{"compound": "Cs2CuAuCl2Br4", "space_group": "I4/mmm", "system": "(100) surface, 14.9 Å film", "method": "HSE06 hybrid DFT", "VBM depth below vacuum [eV]": 6.51}
{"compound": "Ga1 In1 S1 Te1", "system": "neutral Te on the S site in a sheet, 36-atom cell", "method": "r2SCAN meta-GGA", "remark": "doubtful", "VBM depth below vacuum [eV]": 6.21}
{"compound": "Cr2 Mg2 O7", "system": "(110) thin film, about 15 Å thick (on the ordered crystal's own axes)", "method": "DFT (PBEsol)", "VBM depth below vacuum [eV]": 4.92}
{"compound": "In1 Sb1 Se3", "system": "neutral Sb on the In site in a sheet, 35-atom cell", "method": "DFT-LDA", "remark": "doubtful", "VBM depth below vacuum [eV]": 5.47}
{"compound": "calcium nitride fluoride", "space_group": "Fd-3m", "system": "(001) face, 7.4 Å film", "method": "r2SCAN+D3(BJ)", "VBM depth below vacuum [eV]": 2.94}
{"compound": "CsAsH", "space_group": "C2/m", "system": "(010) surface, 8.5 Å film", "method": "MS0", "VBM depth below vacuum [eV]": 2.59}
{"compound": "RbLiBr2", "space_group": "Immm", "system": "(100) surface, 8.5 Å film", "method": "PBEsol+D3", "VBM depth below vacuum [eV]": 6.06}
{"compound": "β-TaNO", "system": "(110) face, 3.5 Å film", "method": "DFT-LDA", "VBM depth below vacuum [eV]": 5.90}
{"compound": "Ag1 Li1 O4 S1", "space_group": "I-4", "system": "(100) face, 10.1 Å film", "method": "MS0", "VBM depth below vacuum [eV]": 6.81}
{"compound": "K2NaI3", "space_group": "Immm", "system": "(100) surface, 4.8 Å film", "method": "HSE06 hybrid DFT", "VBM depth below vacuum [eV]": 6.52}
{"compound": "Rb1 Sc1 Te2", "space_group": "P63/mmc", "system": "(11-20) face, 10.6 Å film", "method": "r2SCAN meta-GGA", "VBM depth below vacuum [eV]": 4.27}
{"compound": "Hf1 S6 Sn1 Zr1", "space_group": "R3", "system": "2D slab, 3 layers", "method": "r2SCAN+D3(BJ)", "VBM depth below vacuum [eV]": 6.86}
{"compound": "Ge1 O6 Sr1 Te1", "space_group": "P312", "system": "(11-20) face, 7.6 Å film", "method": "r2SCAN meta-GGA", "VBM depth below vacuum [eV]": 7.00}
{"compound": "monoclinic ScOF", "space_group": "P21/c", "system": "(010) surface, 5.1 Å film", "method": "DFT (PBEsol)", "VBM depth below vacuum [eV]": 3.82}
{"compound": "Al2 Ge1 Se1", "space_group": "I-42d", "system": "(110) face, 4.1 Å film", "method": "HSE06 hybrid DFT", "VBM depth below vacuum [eV]": 5.53}
{"compound": "barium divanadate", "space_group": "C2/m", "system": "(110) face, 18.5 Å film", "method": "HSE12s", "VBM depth below vacuum [eV]": 6.95}
{"compound": "ZnBr2", "space_group": "I-42d", "system": "(110) surface, 10.2 Å film", "method": "HSE12", "VBM depth below vacuum [eV]": 8.19}
{"compound": "O2 Rb1 Sc1", "system": "(110) thin film, about 10 Å thick (on the ordered crystal's own axes)", "method": "SCAN+rVV10", "VBM depth below vacuum [eV]": 4.51}
{"compound": "Ag1 Ba1 Se3 Y1", "space_group": "Cmcm", "system": "(110) face, 8.1 Å film", "method": "HSE06 hybrid DFT", "VBM depth below vacuum [eV]": 5.24}
{"compound": "Hg1 I4 Sn1 Tl2", "space_group": "C2/m", "system": "(010) face, 4.6 Å film", "method": "HSE12s", "VBM depth below vacuum [eV]": 5.94}
{"compound": "As1 Ca1 La1 Se1", "space_group": "R3m", "system": "(11-20) face, 12.8 Å film", "method": "BEEF-vdW", "VBM depth below vacuum [eV]": 4.10}
{"compound": "MgZnS2", "space_group": "Pmc21", "system": "(010) surface, 6.8 Å film", "method": "sX-LDA", "VBM depth below vacuum [eV]": 6.97}
{"compound": "F6 Fe1 Y1", "space_group": "C2/m", "system": "(100) face, 13.1 Å film", "method": "SCAN+rVV10", "VBM depth below vacuum [eV]": 9.01}
{"compound": "Ge1 O6 Pd2", "system": "neutral vacancy on the O sublattice (next to 3 Pd) in a sheet, 27-atom cell", "method": "r2SCAN meta-GGA", "remark": "doubtful", "VBM depth below vacuum [eV]": 8.05}